First-principles data

[ωB97X] Zr2SiGeO8 (space group I-4m2): calculated E_gap = 11.87 eV
[evGW0@PBEsol] Ba2ZrGeO6 (space group P4/mmm): calculated E_gap = 5.05 eV
[WC] In2HfBr2I4 (space group C2/m), biaxial ε∥ = -3%, (100) plane: calculated E_gap = 1.82 eV
[HSE06] HfGeN2O (space group Cc), biaxial ε∥ = -1.5%, (001) plane: calculated E_gap = 4.87 eV
[GW (G0W0 from PBE)] TeI (space group P-1): calculated E_gap = 1.39 eV; vs observed: TeI (α, P-1): optical gap = 1.0 eV (powder, diffuse reflectance)
[HSE06] TaNiSi2 (space group Cmcm): calculated E_gap = 0.00 eV
[r2SCAN+SOC] Mg4ZrAg5 (space group P4/mmm): calculated E_gap = 0.00 eV
[rev-vdW-DF2] PbSiC3 (space group R3m): calculated E_gap = 0.00 eV
[HSE06] Ta2Zn (space group Fmmm): calculated E_gap = 0.00 eV
[LDA] La2MnPt3As4 (space group P-4m2), spin polarization neglected: calculated E_gap = 0.00 eV
[r2SCAN] Mg3Hg3Se5Te (space group C2/m): calculated E_gap = 0.00 eV
[vdW-DF-C09] In2Ga2N3As (space group R3m): calculated E_gap = 0.00 eV
[HSE06] InAl6P7 (space group R3m), uniaxially strained by +1% along [11-20]: calculated E_gap = 1.69 eV
[optB88-vdW] SiGe5O12 (space group Cm), at p = 6 GPa: calculated E_gap = 3.52 eV
[HSE06] Fe2Si (space group P-3m1), +1.6% strain along [0001], no Poisson relaxation: calculated E_gap = 0.00 eV
[HSE06] YMnSb2 (space group P4/nmm): calculated E_gap = 0.00 eV